Simulation summary

According to PBEsol, NdPt3B (No. 99) has a phonon-limited electrical resistivity at 300 K in the lowest-resistivity direction of 8.11 μΩ cm, a resistivity anisotropy ρ_max/ρ_min of 1.10, a phonon-limited electrical resistivity at 77 K from the Ziman formula of 1.50 μΩ cm, a temperature coefficient of resistivity (TCR) due to electron-phonon scattering at 300 K of 0.379 % per K, a τ_Drude(300 K) of 40.1 fs and a PBEsol plasma energy of 3.76 eV.
At the r2SCAN level, La2Y2Rh3 (No. 199) shows a phonon-limited electrical resistivity at 300 K in the lowest-resistivity direction of 131.47 μΩ cm.